DFT results

| compound | symmetry | theory | volume [Å³/atom] |
|---|---|---|---|
| PdPS | #60 | rVV10 | 19 |
| CoPt2 | #139 | r²SCAN | 14 |